Calculated properties

r2SCANh run on FeCuLu2O5 in #160 finished: V/N = 13 Å^3/atom
hybrid DFT (HSE06) run on CoSc2VN4 in P-1 finished: largest site-resolved magnetic moment = 2.52 Bohr magnetons, magnetization = 0.00 T, E(lowest non-FM order) − E(FM) = -20 meV per magnetic atom
r2SCAN+U run on Ti2O3 in #15 (remark: not an altermagnet) finished: spin polarisation of the current along its most favourable direction = 0.00 %, maximum altermagnetic spin splitting = 0.00 eV, average altermagnetic (AM) splitting of opposite-spin bands = 0.000 eV
DFT (r2SCAN) run on TaGd2O5 in #194 (remark: the magnetic order is undecided) finished: largest site-resolved magnetic moment = 6.81 Bohr magnetons, magnetization = 0.00 T, magnitude of the spin polarization at the Fermi level = 0.00 %, E(lowest non-FM order) − E(FM) = -3 meV per magnetic atom